| Crystal | Space group | Method | Result |
|---|---|---|---|
| Nb₂FeMg₂O₈ | C2/c, #15 | r²SCAN+U | D_calc 4.76 g/cc; energy relative to competing phases 10 meV atom⁻¹ |
| Sn₄Mn₄Ca₃Na | P4mm, #99 | DFT (r2SCAN) | D_calc 4.64 g/cc; energy relative to competing phases 17 meV atom⁻¹; energy of cohesion 3.21 eV atom⁻¹; electronic density of states at the Fermi level N(E_F) 0.37 per eV per atom |
| Cd₃Hg₃TlGeAs₃S₁₂ | R3, #146 | r²SCAN+rVV10 | D_calc 5.20 g/cc; energy relative to competing phases 52 meV atom⁻¹; energy of cohesion 2.91 eV atom⁻¹ |
| Ti3Si2N6 | P-3m1 | DFT (r2SCAN) | D_calc 4.15 g/cc; energy relative to competing phases 94 meV atom⁻¹; energy of cohesion 6.27 eV atom⁻¹; electronic density of states at the Fermi level N(E_F) 0.23 per eV per atom |